Calculated properties

compound; symmetry; system; functional; formation energy (E_F = E_g/2) [eV]
LaNb7O12; P21/c; Nb vacancy, site 4e at 0.16 0.13 0.62, in the growth that favours it most; r²SCAN with HSE06 band edges; 2.53
monazite-type SrSeO4; -; sodium incorporated on the strontium sublattice, atomic chemical potentials pinned by the products of host decomposition; r²SCAN with HSE06 band edges; 0.67